Computed values

Compound  Space group  Functional  Remark  Result
FePdF₅  Pnna  r2SCAN  -  ρ 4.81 g/cm^3; energy relative to competing phases 37 meV per atom; cohesive energy of the solid 3.95 eV atom⁻¹
Sc₃As₂  R3̄  r2SCAN  -  net spin moment 0.20 μB/atom
CePtIn  P6̄2m  PBE  -  compression modulus 95 GPa
iron orthoniobate  P4̄2₁m  r²SCAN+U  -  net spin moment 0.00 μB/atom
BaSrSF₂  P4/nmm  HSE06  -  computed min. direct gap 4.34 eV
NaLiSi  P4/nmm  PBE  -  E_f 0.04 eV atom⁻¹
Cs₃LiPb₄  R3m  r2SCAN  -  ρ 4.79 g/cm^3; energy relative to competing phases 115 meV per atom; cohesive energy of the solid 2.15 eV atom⁻¹
Ba3PBr3  Cmmm  r2SCAN  -  compression modulus 24 GPa
ScAl(OH)6  R3  DD-r²SCANH  -  computed E_gap 9.51 eV
TaI₃Br₂  Pmmn  r²SCAN+D4  -  V/N 43.6 Å³ per atom
Ce₃U₂O₁₀  Immm  r²SCAN+U  the magnetic order is undecided  net spin moment 0.27 μB/atom
RbAuCl₂  C2/m  r²SCAN+rVV10  -  V/N 29.7 Å³ per atom